DFT results

Compound	Space group	Theory	Bulk modulus [GPa]
rhombohedral InScO3	R3c	LDA	189
cubic ordered AlSb0.75As0.25	P-43m	PBEsol	57